Calculated properties

We ran r2SCAN meta-GGA on the Si–Si solute pair (both atoms on Ru lattice sites) in ruthenium metal (P63/mmc) (cell with 96 lattice sites, actual separation 2.84 Å, nominal site separation 2.65 Å, 4 mutual host neighbours) and found that its change in the relaxation volume on pairing is 0.0 Å³, its largest displacement of a host atom is 0.05 Å, its Bader charge of Si is 0.34 e, its shortest Si-Ru distance is 2.58 Å and its displacement of Si off the lattice site is 0.10 Å. We ran r2SCAN with HSE06 band edges on Rh_W in tungsten(VI) oxide (P21/c) and found that its zero phonon line (electron capture at charge 0) is 1.81 eV, its relaxation energy (electron capture at charge 0) is 0.68 eV, its mean phonon energy (electron capture at charge 0) is 78 meV, its lower bound on the Huang Rhys factor (electron capture at charge 0) is 8.7, its classical barrier to nonradiative capture (electron capture at charge 0) is 0.47 eV and its emission width at 300 K (electron capture at charge 0) is 0.57 eV. We ran RPBE on rescaled PBEsol geometries on the [-12-10] step on the (10-10) surface of cobalt (P63/mmc) (one-layer step derived from non-reconstructed vicinal (20-21), 7.9 Å terraces capped by a narrowly spaced plane pair, second most energetically favorable edge termination at the PBEsol level, its lowest-coordination site being Co with 6 nearest neighbors) (remark: such dipoles came out smaller than the few measured ones) and found that its step dipole moment per period (positive if it lowers the work function) is 0.203 D. When antipolar orthorhombic (Pbca) ZrO2 with Ga on 6.25% of the cation sites and V on 6.25% of the cation sites (stress-free, one quasi-random Zr28Ga2V2O64 cell) is calculated with r2SCAN+rVV10 (remark: not checked against measurements), the shortest edge of the pseudocubic cell is 4.988 Å, the middle edge of the pseudocubic cell is 5.057 Å and the longest edge of the pseudocubic cell is 5.217 Å. When the reaction OCFO* → CO2* + F* on Ir(100) is calculated with harmonic transition-state theory on r2SCAN+rVV10//rev-vdW-DF2 (remark: the same calculation in rev-vdW-DF2 missed its lab check on barriers; the saddle is mainly another motion than the bond's breaking), the log10 of the forward rate constant in s⁻¹ (200 °C) is 2.3, the log10 of the forward rate constant in s⁻¹ (300 °C) is 4.2, the log10 of the forward rate constant in s⁻¹ (400 °C) is 5.6 and the log10 of the backward rate constant in s⁻¹ (300 °C, per site at unit coverages) is 4.2. We ran HSE06 hybrid DFT on an O atom (bonded to 3 Hf at 2.03 to 2.19 Å; 2.4 Å from the defect's centre; 3.3 Å into the amorphous HfO2 from the SiO2/HfO2 interface nearest the channel's upper face) at an O vacancy (charge +1; spin moment 1 μB; 2.7 Å into the amorphous HfO2 from the SiO2/HfO2 interface nearest the channel's upper face) in a stack of HfO2/SiO2/(001) Si heterostructure (remark: one small model of the interface) and found that its intrinsic-atomic-orbital (IAO) charge of O (ground state) is -0.75 e. We ran r2SCAN meta-GGA on H diffusion along the Σ13 (510)[001] symmetric tilt grain boundary in bcc Mo (remark: this method missed its lab check) and found that its energy of the substitutional H above the most stable state of H there is 1.31 eV and its energy of the interstitial H above the most stable state of H there is 0.00 eV. We ran r2SCAN on r2SCAN+rVV10 geometries on a Ti atom (bonded to 4 Cl, and to 2 F of the surface) of intact adsorbed TiCl4 on AlN(0001) with 3/4 ML of F (1 ML = one per top-layer Al atom) (θ = 1.00 nm⁻²) (remark: the slab has an unscreened polarization field; a bond of the surface opens) and found that its Bader charge of Ti (ground state) is 2.13 e. When Li_Mg in magnesia (Fm-3m) (charge 0, spin 1/2, about C4v symmetry, nucleus: O with 5 Mg at 2.14 to 2.21 Å and 1 Li at 2.30 Å, with the most spin) is calculated with HSE06 hybrid DFT (remark: HSE06, which gave the structure, may spread the hole too far), the isotropic ¹⁷O hyperfine coupling a is -37.6 MHz, the axial ¹⁷O hyperfine coupling b (A∥ = a + 2b) is -100 MHz, the quadrupole coupling eQVzz/h of ¹⁷O is -13.1 MHz, the field-gradient asymmetry η is 0.00, the net spin on the atom (in its Voronoi cell) is 0.660 electrons and the net s spin on the atom (in its PAW sphere) is 0.010 electrons. When Zn on Ga's site next to interstitial Li in β-Ga2O3 (C2/m) (charge +2, spin 1, on the Ga site with 4 O at a mean 1.84 Å, about Cs symmetry, nucleus: Ga with 4 O at 1.82 to 1.89 Å, 1.89 Å from the atom with the most spin, mean of 2 alike) is calculated with HSE06 hybrid DFT (remark: the isotropic part lacks core polarization), the isotropic ⁶⁹Ga hyperfine coupling a is -38.1 MHz and the axial ⁶⁹Ga hyperfine coupling b (A∥ = a + 2b) is 0.54 MHz. We ran DFT (PBEsol) on the band of the Mo-O stretch of O bonded to Mo (one mode per cell) at the reacting site after the step O-H* + MoO2Cl2 → O-MoO2Cl* + HCl on hydroxylated (0001) surface of hexagonal La2O3 with 10.0 OH groups per square nanometer (lateral cell size 1.2 nm²) (remark: one of several forms of this termination; the product may have lower forms) and found that its mean length of the stretching bonds is 1.702 Å. When Zr substituting for Al at the 180° domain wall on (21-30) in wurtzite AlN (IDB*, kink density 1 per 2.5 cells, wall displacement via kink migration, charge +1, wall coverage one defect per 123 Å²) is calculated with LDA on r2SCAN+rVV10 geometries (remark: not checked against measurements; uncorrected for its images' field, which can attract the wall), the barrier for the wall to step through the defect (easier direction) is 0.961 eV, the barrier for the wall to step through the defect (harder direction) is 0.970 eV, the highest overall climb for the wall to pass the defect (easier direction) is 1.541 eV and the highest overall climb for the wall to pass the defect (harder direction) is 1.542 eV. We ran DFT (PBEsol) on monoclinic (P21/c) ZrO2 with Gd on 12.5% of the cation sites and compensating vacancies on 3.12% of the O sites (clamped to the polar phase's (001) plane at +2% biaxial strain, in its own lowest orientation, one quasi-random Zr28Gd4O62 cell) (remark: not checked against measurements; a more distorted form of the stress-free polar phase is lower) and found that its energy relative to the polar Pca21 film is -67.2 meV per formula unit. We ran DFT (PBEsol) on the band of the Mo-O stretch of O bonded to Mo (mixed with the bend of OH bonded to Si; one mode per cell) at the reacting site after the step O-H* + MoO2Cl2 → O-MoO2Cl* + HCl on 4H-SiC(0001) with 1 ML of OH atop the surface Si atoms (lateral cell size 1.0 nm²) (remark: an idealized termination; the product may have lower forms) and found that its mean length of the stretching bonds is 1.702 Å. We ran PBEsol on r2SCAN geometries on Ir_Mo in molybdenum disilicide (I4/mmm) (remark: not checked against measurements; may not be converged with the cell's size) and found that its solution energy (against bulk Ir and bulk Mo) is 1.23 eV. When vacant O site near the boundary between non-crystalline Al2O3 and non-crystalline SiO2 (0.9 Å into the amorphous SiO2 from interface 1, total charge 0, reaction: Si-Si + H2O → Si-OH + H-Si) is calculated with RPBE (remark: one path at one site in one model; an end point may not be fully relaxed; more than one step, with one saddle converged; not checked against measurements), the forward barrier is 1.99 eV.